DFT results

The (10-10) facet of ZnCo3 (R-3m, No. 166) (5.8 Å film) was studied in GGA-PBEsol, where its work function equals 4.6 eV.
Within GGA-PBEsol, the (001) surface of CaAlF6 (Fm-3m) (12.1 Å film) is found to have a work function of 9.3 eV.
Ag(Sn) in a sheet of SnAt2 (1 in 12) was studied in r²SCAN+rVV10, where its work function equals 5.5 eV.
The (001) facet of PtSbTe (P213, No. 198) (6.5 Å film) was studied in r²SCAN+SOC, where its work function equals 4.7 eV.
Within rVV10, a sheet of PtTa2Se6 (C2/m) (1 layer) (remark: doubtful) is found to have a work function of 5.1 eV.
Within r²SCAN+rVV10, the (001) facet of Al6Au2Pd (Immm, No. 71) (6.3 Å film) is found to have a work function of 4.6 eV.
The (110) facet of In3HfSc2 (P4/mmm, No. 123) (6.7 Å film) was studied in HSE, where its work function equals 3.9 eV.
Within r²SCAN+D3(BJ), a 2D sheet of OsKOBr4 (C2/m, No. 12) (2 layers) is found to have a work function of 6.6 eV.
Within HISS, the (110) surface of FeCoZn (I4mm) (10.1 Å film) is found to have a work function of 4.9 eV.
Within r²SCAN, the (110) surface of Co3Pt2Ni4 (C2/m) (9.7 Å film) is found to have a work function of 4.7 eV.
Within r²SCAN+rVV10, the (110) facet of CoNbTa (Fmmm, No. 69) (4.3 Å film) is found to have a work function of 4.2 eV.
Within GGA-PBEsol, the (010) facet of Ga2Pd3Mg3 (Cmcm, No. 63) (9.9 Å film) is found to have a work function of 4.1 eV.
The (110) facet of In4Pd5Zr (P4/mmm, No. 123) (9.4 Å film) was studied in GGA-PBEsol, where its work function equals 4.4 eV.
Within HSE, the (111) facet of CrV (Fd-3m, No. 227) (16.6 Å film) is found to have a work function of 4.1 eV.
The (110) facet of InAgCa2 (Fm-3m, No. 225) (10.5 Å film) was studied in HISS, where its work function equals 3.2 eV.
Within HLE17, the (10-10) facet of Al5Ga (P-3m1, No. 164) (4.9 Å film) is found to have a work function of 4.9 eV.
The (101) surface of CoGe2 (I4/mcm) (7.5 Å film) was studied in GGA-PBEsol, where its work function equals 4.7 eV.
The (10-11) facet of Rh4Ir (R-3m, No. 166) (9.3 Å film) was studied in HSE, where its work function equals 4.9 eV.
Within GGA-PBEsol, the (100) facet of PtCaBa (P4/nmm, No. 129) (11.8 Å film) is found to have a work function of 2.6 eV.
The (100) facet of IrGe (Pnma, No. 62) (11.1 Å film) was studied in SOGGA, where its work function equals 4.8 eV.
The (101) facet of Th2Ge (I4/mcm, No. 140) (4.6 Å film) was studied in HSE, where its work function equals 3.3 eV.
Within r²SCAN, the (101) facet of AuPtCa4 (P4/mmm, No. 123) (12.1 Å film) is found to have a work function of 2.7 eV.
Within EV93, the (101) facet of Ga4CuAg (P4/mmm, No. 123) (13.7 Å film) (remark: doubtful: the cells may differ in a second way, such as a distortion that only some of them made, so their differences needn't come from the stated change) is found to have a work function of 3.7 eV.
Within GGA-PBEsol, a film, in (11-20) orientation, of InAu2Y (about 9 Å thick (on the ordered crystal's own axes), with Pd for the outermost Au) is found to have a work function of 4.0 eV.